Computed values

With r2SCAN meta-GGA, we obtain for CaMnF6 in R-3 (+1.5% (0001) biaxial strain) (remark: without LO-TO splitting) a highest phonon wavenumber at q = 0 (without LO–TO splitting) of 633 cm^-1.